First-principles data

crystal & system & theory & remark & result \\
\hline
a free-standing (001) film of 6 cation layers cut from polar orthorhombic (Pca21) ZrO2 & polar axis c, 1×2 cell, with 2 × (OH⁻ added on the positive face and H⁺ added on the negative face) per 53 Å² cell & r2SCAN+rVV10 & not checked against measurements & polar displacement in the film's middle as a share of the bulk's (along the bulk's direction) 108 %; polar displacement of the cations relative to the anions in the film's middle (in-plane magnitude) 0.015 Å; polar displacement of the cations relative to the anions in the film's middle (toward the positive face) 0.312 Å \\
polar o-phase (Pca21) Hf$_{0.5}$Zr$_{0.5}$O$_{2}$ (101) film with 8 layers of metal ions and vacuum on both sides & polar axis c, Hf and Zr in alternate planes, with 3 H2O taken up on each face per 37 Å² cell & r2SCAN+rVV10 & not checked against measurements; it may have no barrier to the lower form; only metastable & polar displacement in the film's middle as a share of the bulk's (along the bulk's direction) 63 %; polar displacement of the cations relative to the anions in the film's middle (in-plane magnitude) 0.184 Å; polar displacement of the cations relative to the anions in the film's middle (toward the positive face) 0.071 Å \\
a free-standing (110) film of 16 cation layers cut from polar orthorhombic (Pca21) HfO2 & polar axis c, bare & r2SCAN+rVV10 & not checked against measurements & polar displacement in the film's middle as a share of the bulk's (along the bulk's direction) 100 %; polar displacement of the cations relative to the anions in the film's middle (in-plane magnitude) 0.288 Å; polar displacement of the cations relative to the anions in the film's middle (out-of-plane magnitude) 0.000 Å \\